Calculations on Zr3NiC in Cmcm with DFT (r2SCAN) yield an elastic shear modulus of 76 GPa and a Young's modulus (Y) of 194 GPa.
Calculations on monoclinic S₃Th₂ in #12 with r²SCAN+rVV10 yield an elastic shear modulus of 26 GPa and a Young's modulus (Y) of 67 GPa.
Calculations on CsYGeS4 in P21 with DFT (r2SCAN) yield an elastic shear modulus of 14 GPa and a Young's modulus (Y) of 36 GPa.
Calculations on monoclinic B₅H₂K₃O₁₃P in #13 with DFT (r2SCAN) yield an elastic shear modulus of 16 GPa and a Young's modulus (Y) of 43 GPa.
With DFT (r2SCAN), we obtain for GdPd5 in Cmmm an elastic shear modulus of 47 GPa and a Young's modulus (Y) of 127 GPa.
Calculations on Au5Cd8 in I-43m with DFT (r2SCAN) yield an elastic shear modulus of 33 GPa and a Young's modulus (Y) of 88 GPa.
With r²SCAN+rVV10, we obtain for elpasolite Cs2NaScF6 in Fm-3m an elastic shear modulus of 24 GPa and a Young's modulus (Y) of 62 GPa.
Calculations on monoclinic C₂STh₂ in #15 with DFT (r2SCAN) yield an elastic shear modulus of 59 GPa and a Young's modulus (Y) of 150 GPa.
Calculations on cubic ordered Mg₀.₇₅Hg₀.₂₅S in #215 with DFT (r2SCAN) yield an elastic shear modulus of 19 GPa and a Young's modulus (Y) of 52 GPa.
With r²SCAN+rVV10, we obtain for Sc6Se2S3 in C2/m an elastic shear modulus of 46 GPa and a Young's modulus (Y) of 117 GPa.
With r²SCAN+D4, we obtain for rhombohedral BiSbTe₃ in #160 an elastic shear modulus of 18 GPa and a Young's modulus (Y) of 44 GPa.
Calculations on Tl2SnO3 in Pnma with DFT (r2SCAN) yield an elastic shear modulus of 24 GPa and a Young's modulus (Y) of 61 GPa.
With DFT (PBEsol), we obtain for TaNb3C4 in Cmmm an elastic shear modulus of 221 GPa and a Young's modulus (Y) of 542 GPa.
With DFT (PBEsol), we obtain for tetragonal Al₃BaSi in #107 an elastic shear modulus of 36 GPa and a Young's modulus (Y) of 89 GPa.
Calculations on rhombohedral alite (Ca₃O₅Si) with r²SCAN+rVV10 yield an elastic shear modulus of 55 GPa and a Young's modulus (Y) of 142 GPa. When Ca3O5Si (phase not stated) is measured, the Young's modulus is 135 GPa.
With r²SCAN+rVV10, we obtain for Li2ReBr6 in P-31m an elastic shear modulus of 9 GPa and a Young's modulus (Y) of 23 GPa.
With r²SCAN+rVV10, we obtain for orthorhombic Cd₈Cu₁₆RuS₁₆Sn₇Te₁₆ in #42 an elastic shear modulus of 21 GPa and a Young's modulus (Y) of 58 GPa.
Calculations on cubic GeLa₁₂Ni₆ in #204 with DFT (r2SCAN) yield an elastic shear modulus of 7 GPa and a Young's modulus (Y) of 20 GPa.
With DFT (r2SCAN), we obtain for CrPd6Te2 in I4mm an elastic shear modulus of 33 GPa and a Young's modulus (Y) of 89 GPa.
Calculations on rock-salt CaO in Fm-3m with r²SCAN+U yield an elastic shear modulus of 82 GPa and a Young's modulus (Y) of 200 GPa. Measurements on it find a shear modulus of 74 GPa (rock salt, 273 K, Hill average of single-crystal constants, ultrasonic pulse) and a Young's modulus of 181 GPa (polycrystal, 273 K).
Calculations on Ga2GeS in I-42d with r²SCAN+rVV10 yield an elastic shear modulus of 39 GPa and a Young's modulus (Y) of 97 GPa.
Calculations on trigonal Ba₂₄O₃₆RuZr₅ in #147 with DFT (r2SCAN) yield an elastic shear modulus of 39 GPa and a Young's modulus (Y) of 102 GPa.
With DFT (r2SCAN), we obtain for tetragonal AuLa₂Rh₂ in #127 an elastic shear modulus of 21 GPa and a Young's modulus (Y) of 58 GPa.
Calculations on tetragonal Sc₂SiTe in #141 with r²SCAN+rVV10 yield an elastic shear modulus of 45 GPa and a Young's modulus (Y) of 112 GPa.